{"compound": "AsNZr2 (110)", "space_group": "P4/mmm", "system": "5.0 Å film", "method": "PBEsol", "workfunction [eV]": 3.84}
{"compound": "UPS", "space_group": "P4/nmm", "system": "(100) surface, 14.8 Å film", "method": "LDA", "workfunction [eV]": 3.89}
{"compound": "Sc4Pd2AgIn", "space_group": "R-3m", "system": "(10-10) surface, 4.1 Å film", "method": "PBEsol", "workfunction [eV]": 3.37}
{"compound": "C5Ti3V2 (010)", "space_group": "C2/m", "system": "6.3 Å film", "method": "PBEsol", "workfunction [eV]": 4.16}
{"compound": "Ti2Co3Si", "space_group": "P63/mmc", "system": "(10-10) surface, 8.3 Å film", "method": "HISS", "workfunction [eV]": 4.13}
{"compound": "FePt3Ga", "space_group": "C2/c", "system": "(010) surface, 7.2 Å film", "method": "PBEsol", "workfunction [eV]": 5.28}
{"compound": "CdPd", "system": "(110) film, about 11 Å thick", "method": "TM", "workfunction [eV]": 4.22}
{"compound": "CuNbTe2 (001)", "space_group": "P2_1/m", "system": "6.9 Å film", "method": "PBEsol", "workfunction [eV]": 4.17}
{"compound": "Pd2Sc3Zn", "system": "(110) film, about 9 Å thick, with Ni for the outermost Pd", "method": "HSE06", "workfunction [eV]": 3.48}
{"compound": "Ge3Ru4Ti (100)", "space_group": "I4/mmm", "system": "6.4 Å film", "method": "r2SCAN", "workfunction [eV]": 4.68}
{"compound": "Hf2Pt2GaBi", "system": "(110) film, about 9 Å thick, with Sb for the outermost Bi", "method": "PBEsol", "workfunction [eV]": 4.17}
{"compound": "ordered Sr1.5Ca0.5Zn (110)", "space_group": "P4/mmm", "system": "5.5 Å film", "method": "r²SCAN+SOC", "workfunction [eV]": 2.63}
{"compound": "Ga2Mg (110)", "space_group": "I4/mmm", "system": "8.6 Å film", "method": "PBEsol", "workfunction [eV]": 3.86}
{"compound": "FeTi4 (100)", "space_group": "I4/m", "system": "3.5 Å film", "method": "HSE06", "workfunction [eV]": 3.22}
{"compound": "NbTa4W (110)", "space_group": "P4/mmm", "system": "9.2 Å film", "method": "TM", "workfunction [eV]": 4.81}
{"compound": "Fe3Ni5 (11-20)", "space_group": "R3m", "system": "4.9 Å film", "method": "N12", "workfunction [eV]": 4.03}
{"compound": "GaZr2 (10-10)", "space_group": "P6_3/mmc", "system": "16.7 Å film", "method": "r²SCAN+D3(BJ)", "workfunction [eV]": 3.69}
{"compound": "CaNi4Sb2 (100)", "space_group": "P4_2/mnm", "system": "11.3 Å film", "method": "optB88-vdW", "workfunction [eV]": 3.66}
{"compound": "Cu2MgPd3 (10-10)", "space_group": "P-3m1", "system": "11.1 Å film", "method": "PBEsol", "remark": "doubtful: the k-mesh, or the interpolation on it, may be too coarse", "workfunction [eV]": 4.67}
{"compound": "Ga5Ir6Ni", "system": "(001) film, about 13 Å thick ({110} on the underlying cubic axes), with Al for the outermost Ga", "method": "HSE06", "remark": "doubtful", "workfunction [eV]": 5.00}
{"compound": "Mn2O8WZr (100)", "space_group": "Cmmm", "system": "9.7 Å film", "method": "optB88-vdW", "remark": "not the ground state", "workfunction [eV]": 5.73}
{"compound": "Mo3Ta2 (0001)", "space_group": "R-3m", "system": "4.6 Å film", "method": "HSE06", "workfunction [eV]": 3.50}
{"compound": "AuCa2Pt (010)", "space_group": "Amm2", "system": "7.8 Å film", "method": "r²SCAN+SOC", "workfunction [eV]": 3.03}
{"compound": "GaMgRu", "system": "(100) film, about 10 Å thick (on the ordered crystal's own axes), with In for the outermost Ga", "method": "HISS", "workfunction [eV]": 4.18}